DFT results

Formula, Case, Theory, Remark, Result
[Ga(C2H3O2)(OH)(H2O)4]+ in water, "octahedral, singlet, ligand bound by 1 carboxyl O; ligand, in any protonation state: acetate", B3LYP-D4/C-PCM with no outer waters, -, O-H bond length of the most positive H 0.973 Å; zero-point energy 430.7 kJ/mol; coordination number of Ga 6
aqueous [Ta(H2P2O7)(OH)3(H2O)], "distorted octahedral, singlet, ligand bound by 2 phosphoryl O, protonated at phosphoryl O ×2; ligand, in any protonation state: pyrophosphate", B3LYP-D4/C-PCM with no outer waters, -, O-H bond length of the most positive H 0.975 Å; zero-point energy 307.1 kJ/mol; coordination number of Ta 6
[ScCl2(H2O)5]+ in water, "pentagonal bipyramidal, S = 0", B3LYP-D4/C-PCM with no outer waters, -, O-H bond length of the most positive H 0.971 Å; zero-point energy 328.8 kJ/mol; coordination number of Sc 7
aqueous [Co(C6H5O3)(H2O)4]⁺, "octahedral, quartet, ligand bound by 1 carbonyl O and 1 phenolic O; ligand, in any protonation state: maltolate", B3LYP-D4/C-PCM with no outer waters, -, O-H bond length of the most positive H 0.971 Å; zero-point energy 522.5 kJ/mol; coordination number of Co 6
aqueous species VOCl(OH)2(H2O)⁻, "trigonal bipyramidal, doublet", B3LYP-D4/C-PCM with no outer waters, -, O-H bond length of the most positive H 0.972 Å; zero-point energy 143.8 kJ/mol; coordination number of V 5
aqueous species RuO2F(OH)2⁻, "triangular bipyramid, multiplicity 1", B3LYP-D4/C-PCM with no outer waters, "a closed shell was kept, though an open one is lower", O-H bond length of the most positive H 0.976 Å; zero-point energy 93.1 kJ/mol; coordination number of Ru 5
aqueous [Ni(H2O)6]²⁺, "octahedral, triplet", B3LYP-D4/C-PCM with no outer waters, -, O-H bond length of the most positive H 0.972 Å; zero-point energy 390.5 kJ/mol; harmonic wavenumber of the symmetric stretch of the bonds to Ni 361 cm-1; coordination number of Ni 6
[AuI(H2O)] dissolved in water, "linear, spin multiplicity 1", B3LYP-D4/C-PCM with no outer waters, -, O-H bond length of the most positive H 0.974 Å; zero-point energy 66.1 kJ/mol; coordination number of Au 2